Calculations on a Sc vacancy defect (VSc) in orthorhombic perovskite scandium aluminate with r²SCAN with HSE06 band edges yield a luminescence band width at 300 K for capture of an electron by the defect with charge -2 of 0.71 eV.
Calculations on the Ho3Pt(100) surface [Pnma] (Ho termination above Pt) with r²SCAN yield a WF of 3.23 eV.
With r²SCAN with HSE06 band edges, we obtain for Ce incorporated on the Zn sublattice (CeZn) in Zn3TeS2 [Cc] (Wyckoff site 4a, x = 0.04, y = 0.24, z = 0.5) (remark: further charges may be stable) an E(+1/0) - E_VBM of 2.44 eV and an E_CBM - E(+1/0) of 0.14 eV.
Calculations on the La3Gd5O12(011) surface [I212121] (GdO2 termination above LaGdO2, from the bulk band edges) with HSE yield an electron affinity of 0.18 eV.
Calculations on Co incorporated on the Ag sublattice (CoAg) in AgNO3 (silver nitrate) [R3c] with r²SCAN with HSE06 band edges (remark: further charges may be stable) yield an E(+2/+1) - E_VBM of 0.30 eV, an E_CBM - E(+2/+1) of 3.28 eV, an E(+1/0) - E_VBM of 2.48 eV and an E_CBM - E(+1/0) of 1.10 eV.
With r²SCAN+rVV10 with HSE06 band edges, we obtain for V on Ga's site in BaGaAlTe4 [P4/nbm] a ZPL (e⁻ capture at q = +1) of 1.31 eV, a relaxation energy E_rel (electron capture, initial charge +1) of 0.22 eV, an average vibrational quantum for electron capture by a centre of charge +1 of 21 meV, a lower limit of the Huang-Rhys parameter for electron capture at q = +1 of 10.7, a classical ΔE_b for nonradiative electron capture at charge +1 of 1.33 eV and an emission maximum assuming radiative electron capture by a center of charge +1 of 1.09 eV.
Calculations on C incorporated on the P sublattice (CP) in CuIn2PS2 [I-4m2] with HSE yield an E(0/-1) - E_VBM of 0.05 eV and an E_CBM - E(0/-1) of 0.93 eV.
Calculations on Ni hopping between interstitial positions in WSe2 (tungsten diselenide) (bulk 2H, neutral charge state) with RPA+ on HSE06's orbitals (remark: this method missed its lab check) yield an E_m in the (0 0 1) plane of 1.13 eV.